antipolar Pbca polymorph of HfO2 co-substituted with aluminum (3.12% of metal sites) and yttrium (3.12% of metal sites) and compensated by oxygen vacancies (1.56% of oxygen sites), stress-free, Hf30AlYO63 SQS supercell, one configuration by r2SCAN+rVV10 -> effective coordination number of O 3.4, mean bond length of O 2.121 Å
Li/Y co-doped rocksalt ZnO with 8.33% Li and 8.33% Y on the cation sites, stress-free, Zn40Li4Y4O48 SQS supercell, one configuration by r2SCAN+rVV10 -> effective coordination number of O 5.8, mean bond length of O 2.142 Å
Li/Y co-doped rocksalt ZnO with 25% Li and 25% Y on the cation sites, stress-free, Zn24Li12Y12O48 SQS supercell, one configuration by r2SCAN+rVV10 -> effective coordination number of O 5.4, mean bond length of O 2.172 Å
P21/c monoclinic phase of Hf0.5Zr0.5O2 with Ho dopants at 12.5% of cation sites and charge-neutralizing O vacancies at 3.12% of sites, stress-free, Hf14Zr14Ho4O62 SQS supercell, one configuration by r2SCAN+rVV10 -> effective coordination number of O 3.4, mean bond length of O 2.140 Å
titanium-doped Hf0.5Zr0.5O2, antipolar orthorhombic phase (Pbca), dopant concentration 12.5% of cation sites, epitaxial constraint: polar phase (111), biaxial strain +2%, orientation of lowest energy for this phase, 1 SQS, Hf14Zr14Ti4O64 by r2SCAN+rVV10 -> effective coordination number of O 3.4, mean bond length of O 2.134 Å